DFT results

GGA-PBEsol gives the (310) twin boundary in monoclinic HfO2 (remark: from thin grains and few k-points, so it can be tenths of an eV off; the two grains' band edges are offset, which narrows the gap; a lower structure may exist) a topmost occupied level with respect to the bulk VBM of 0.55 eV and a lowest empty level referenced to the bulk CBM of 0.10 eV.
r²SCAN gives the Σ9 (111)/(-1-15)[1-10] asymmetric tilt grain boundary in rock-salt MgO (remark: from thin grains and few k-points, so it can be tenths of an eV off; the two grains' band edges are offset, which narrows the gap) a topmost occupied level with respect to the bulk VBM of 0.18 eV and a lowest empty level referenced to the bulk CBM of -1.56 eV.
r²SCAN predicts that the diamond-structure Si asymmetric tilt GB (Σ = 3, GB planes (110) and (114), tilt axis [1-10]) (remark: from thin grains and few k-points, so it can be tenths of an eV off; may depend on the cell's size) has a topmost occupied level with respect to the bulk VBM of 0.16 eV and a lowest empty level referenced to the bulk CBM of -0.06 eV.
GGA-PBEsol gives the (102)[010] symmetric tilt grain boundary in rutile TiO2 (remark: from thin grains and few k-points, so it can be tenths of an eV off; may depend on the cell's size) a topmost occupied level with respect to the bulk VBM of -0.08 eV and a lowest empty level referenced to the bulk CBM of 0.10 eV.
r²SCAN gives the Σ = 17 [001](530) symmetrical tilt boundary in diamond cubic carbon (remark: from thin grains and few k-points, so it can be tenths of an eV off) a topmost occupied level with respect to the bulk VBM of -0.17 eV and a lowest empty level referenced to the bulk CBM of -0.69 eV.
GGA-PBEsol predicts that a twin boundary parallel to (001) in β-phase Ga2O3 (remark: from thin grains and few k-points, so it can be tenths of an eV off; the two grains' band edges are offset, which narrows the gap) has a topmost occupied level with respect to the bulk VBM of -0.04 eV and a lowest empty level referenced to the bulk CBM of 0.20 eV.